Simulation summary

hexagonal La3CrAlS7 (P63), selenium dopant on a sulfur site (SeS) (site 1 of 3), 1 of 14 replaced by DFT-r2SCAN => energy of substitution 0.54 eV
tetragonal Mg3BN3 (P4/mmm), beryllium dopant on a magnesium site (BeMg) (4-fold site), 1 of 12 replaced by MACE-MPA-0 (machine-learned potential) => energy of substitution 0.42 eV
trigonal MgScPt (P31m), palladium dopant on a platinum site (PdPt) (next to 6 Mg and 3 Sc), 1 of 18 replaced by MS0 (remark: doubtful: it includes the strain energy of another functional's geometry) => energy of substitution 0.71 eV
tetragonal TaIr5Al4 (P4/mmm), niobium dopant on a tantalum site (NbTa), 1 of 4 replaced by SevenNet-l3i5 (machine-learned potential) => energy of substitution 0.16 eV
monoclinic InGaAlP3 (Pm), lead dopant on a gallium site (PbGa) (site 1 of 2), 1 of 4 replaced by vdW-DF-cx (remark: doubtful: it includes the strain energy of another functional's geometry) => energy of substitution 1.97 eV
CrB-type TaB, vanadium dopant on a tantalum site, 1 of 14 replaced by DFT-HSE06 => energy of substitution 0.29 eV
tetragonal HfAu5Zn4 (P4/mmm), mercury dopant on a zinc site (HgZn) (site 1 of 2), 1 of 16 replaced by r2SCAN+D3(BJ)-ATM => energy of substitution 0.77 eV
2H-WSe2, carbon dopant on a selenium site (CSe), 1 of 16 replaced by r2SCAN+D3(BJ) => energy of substitution 3.11 eV
Sn3O4 (P21/c), Cu substituting for Sn (6-fold site), 1 in 12 by rVV10 => energy of substitution 4.77 eV
stannite-type Cu2CdGeTe4, titanium dopant on a copper site (TiCu), 1 of 8 replaced by DFT-r2SCAN => energy of substitution -0.11 eV
hexagonal Y2NbIr3 (P63/mmc), tantalum dopant on an yttrium site (TaY), 1 of 12 replaced by DFT-HSE06 (remark: doubtful: it includes the strain energy of another functional's geometry) => energy of substitution 1.65 eV
In2S3 (R-3c), Ag substituting for In, 1 in 16 by DFT-PBEsol => energy of substitution 2.68 eV
Sc2AsTe (R-3m), Br substituting for Te, 1 in 7 by DFT-HSE06 (remark: doubtful: it includes the strain energy of another functional's geometry) => energy of substitution 0.47 eV
Pd3Cu3In2 (Pmmm), Cd substituting for Pd (site 2 of 3), 1 in 12 by GAM (remark: doubtful: it includes the strain energy of another functional's geometry) => energy of substitution 1.50 eV
orthorhombic Ca2In8Sn (Cmmm), gallium dopant on an indium site (GaIn) (site 3 of 3), 1 of 24 replaced by r2SCAN+SOC (remark: doubtful: it includes the strain energy of another functional's geometry) => energy of substitution 0.26 eV
monoclinic Y4C2Te (P21/m), phosphorus dopant on a tellurium site (PTe), 1 of 4 replaced by r2SCAN+SOC (remark: doubtful: it includes the strain energy of another functional's geometry) => energy of substitution -0.21 eV
wurtz-kesterite Li2ZnSnSe4, sulfur dopant on a selenium site (SSe) (site 2 of 4), 1 of 16 replaced by SevenNet-l3i5 (machine-learned potential) => energy of substitution -0.16 eV
trigonal ZrTi2SnS8 (P3m1), selenium dopant on a sulfur site (SeS) (site 2 of 8), 1 of 24 replaced by rVV10 => energy of substitution 0.65 eV
Ti5Ru4Ga (P4/mmm), Al substituting for Ga, 1 in 4 by r2SCAN-L (remark: doubtful: it includes the strain energy of another functional's geometry) => energy of substitution 0.06 eV
rhombohedral Sb3Te2 (R-3m), iodine dopant on a tellurium site (ITe), 1 of 26 replaced by DFT-r2SCAN => energy of substitution -0.70 eV
monoclinic ordered In0.75Ga0.25As0.625Sb0.375 (Pm), germanium dopant on an antimony site (GeSb) (next to 1 Ga and 3 In), 1 of 6 replaced by DFT-HSE06 (remark: doubtful: it includes the strain energy of another functional's geometry) => energy of substitution 0.91 eV
Ga5Al2Sb7 (I-4m2), Ge substituting for Sb (site 4 of 4), 1 in 14 by r2SCAN+SOC (remark: doubtful: it includes the strain energy of another functional's geometry) => energy of substitution 0.78 eV
hexagonal ZrPd2Sb (P63/mmc), gallium dopant on an antimony site (GaSb), 1 of 8 replaced by DFT-PBEsol => energy of substitution -0.31 eV
Ir2Cu3Al5 (C2/m), Pd substituting for Cu (10-fold site), 1 in 12 by DFT-PBEsol => energy of substitution -0.93 eV
tetragonal BaPtSn3 (I4mm), antimony dopant on a tin site (SbSn) (8-fold site), 1 of 15 replaced by vdW-DF3-opt2 (remark: doubtful: it includes the strain energy of another functional's geometry) => energy of substitution 0.11 eV
orthorhombic CuGeO3, lead dopant on a germanium site (PbGe), 1 of 8 replaced by optB86b-vdW (remark: not the ground state; doubtful: it includes the strain energy of another functional's geometry) => energy of substitution 2.82 eV
tetragonal Ag5Cu3 (P4/mmm), lead dopant on a silver site (PbAg) (site 2 of 3), 1 of 20 replaced by DFT (LDA) (remark: doubtful: it includes the strain energy of another functional's geometry) => energy of substitution 0.43 eV
rhombohedral Sc4Rh2AuCu (R-3m), nickel dopant on a copper site (NiCu), 1 of 4 replaced by DFT-r2SCAN => energy of substitution -0.31 eV
Sc5SeS4 (R-3m), Br substituting for Se, 1 in 4 by BEEF-vdW (remark: doubtful: it includes the strain energy of another functional's geometry) => energy of substitution 1.00 eV
monoclinic RbBeCl3 (C2/m), fluorine dopant on a chlorine site (FCl) (4-fold site), 1 of 18 replaced by DFT-PBEsol => energy of substitution -2.07 eV
monoclinic Y2ZnO4 (C2/m), hafnium dopant on an yttrium site (HfY) (site 2 of 2), 1 of 8 replaced by DFT-HSE06 (remark: doubtful: two programs disagree under PBEsol) => energy of substitution 1.00 eV
orthorhombic ordered InP0.4As0.6 (F222), selenium dopant on an arsenic site (SeAs) (site 2 of 2), 1 of 9 replaced by DFT (LDA) (remark: doubtful: it includes the strain energy of another functional's geometry) => energy of substitution 0.10 eV